Simulation summary

1. Ta9Na8N18 (P-31m), (0001) surface: DFT (r2SCAN) surface energy 0.65 J m-2
2. WO2 (P42/mnm), (101) surface: r²SCAN+U surface energy 1.51 J m-2
3. Mo7Al5N14 (Cmcm), (201) surface: DFT (r2SCAN) surface energy 2.42 J m-2
4. ZnPSe2S (C2/m), (011) surface: DFT (r2SCAN) surface energy 0.11 J m-2
5. NbRbTeO6 (Imma), (103) surface: DFT (r2SCAN) (remark: may be polar) surface energy 1.13 J m-2
6. ordered Mg0.5Zn0.5SiN2 (Pc), (110) surface: r²SCAN+rVV10 (remark: may be polar) surface energy 2.57 J m-2
7. Na2O (Fm-3m), (110) surface: DFT (r2SCAN) surface energy 0.60 J m-2
8. C15 Zn2Zr, (210) surface: DFT (r2SCAN) surface energy 1.82 J m-2
9. Cu2LuO4 (I41/a), (101) surface: r²SCAN+U+rVV10 (remark: may be polar) surface energy 1.84 J m-2
10. Ba4Sr3LaIr4Ta4O24 (P-43m), (110) surface: DFT (r2SCAN) surface energy 1.16 J m-2
11. Mg34SiTe36 (P-4m2), (100) surface: r²SCAN+rVV10 (remark: perhaps lowered by a distortion) surface energy 0.55 J m-2
12. NbAcO4 (I41/a), (101) surface: r²SCAN+rVV10 surface energy 1.18 J m-2
13. Fe2Ni11O14 (P-1), (2-21) surface: DFT (r2SCAN) surface energy 1.06 J m-2
14. MnB (Cmcm), (111) surface: DFT (PBEsol) surface energy 2.86 J m-2
15. Hf2IrZn (Fm-3m), (331) surface: DFT (r2SCAN) surface energy 1.53 J m-2
16. CuPdFe2 (P4mm), (110) surface: DFT (r2SCAN) surface energy 1.83 J m-2